Computed values

At the optB88-vdW level, cubic Ag3 Al1 in No. 221 shows a Debye temperature from elastic constants of 224.9 K.
According to PBE, a neutral Va_Se center in orthorhombic Cd1 Hg1 S1 Se1 in No. 25 (32-atom supercell, elemental reference states) has an E_form of 1.58 eV.
At the PBE level, a (10-10)-oriented 1T-lithium titanium disulfide surface (film 11.7 angstroms in thickness) (remark: doubtful: it includes the strain energy of another functional's geometry) shows a γ_surf of 0.53 J/m².
According to PBEsol, the (110) surface of BaHg in Pm-3m (11.6 Å film) has a γ_surf of 0.49 J/m².
At the LDA level, monoclinic Nb1 Ru5 Ta1 Ti3 in No. 6 shows an electronic density of states near the Fermi level (within about 0.4 eV) of 0.912 states/eV per atom.
At the optB88-vdW level, a neutral Va_In center in tetragonal Al1 Cu2 In1 Se4 in No. 82 (32-site supercell) shows a calculated width of the largest electronic gap close to EF of 0.593 eV and a calculated gap between the highest occupied and lowest unoccupied levels of 0.000 eV.
According to PBEsol, a film with its surfaces parallel to the (010) planes of ordered In0.5Al0.5N (slab thickness of about 12 Å, indexed in the ordered cell, In atoms nearest the surface replaced with Ga) has an E_vac − E_VBM of 5.59 eV.
At the vdW-DF2 level, a neutral Ga vacancy in MgScGaO4 in Imma (28-atom cell) shows a total magnetization of the cell of 3 μ_B and a max. atomic spin moment ms of 0.491 μ_B.
According to PBE+D3(BJ), triclinic Bi1 Sb1 Se1 Te2 in No. 1 has a cell parameter a of 4.240 Å, a b of 7.334 Å and a cell length c of 10.29 Å.
According to LDA, the (100) surface of LaSbTe in P4/nmm (4.4 Å film) has a work function of 5.05 eV.
At the r2SCAN level, t-hafnium dioxide shows a calculated energy band gap of 5.24 eV. In the lab, HfO2 (phase not stated) shows a band gap of 5.8 eV (approximate value).
At the AM05 level, a (10-10)-oriented NiAs-type magnesium telluride surface (film 11.0 angstroms in thickness) shows an EA of 4.16 eV.
At the RPBE level, YScN2 in Cm shows a calculated gap between the highest occupied and lowest unoccupied levels of 0.096 eV.
At the PET-OMat-S (machine-learned potential) level, tetragonal Al2 Fe1 Mn1 Sn2 in No. 115 shows a bulk modulus B0 of 78 GPa.
At the PBEsol+D3(BJ) level, a P_As center in lautite (CuAsS) (P doping level: 12.5%) shows an electronic density of states near the Fermi level (within about 0.4 eV) of 0.100 states/eV per atom.
According to r2SCAN+D3(BJ), a neutral Sb vacancy (site 3 of 3) in BiSb3SeTe5 in Cm (30-atom cell, from the pure elements) has an E_form of 1.76 eV.